Crystal, Space group, Functional, V/N [A^3/atom]
Al3Sb2P, Cmc21, DFT-PBEsol, 25.9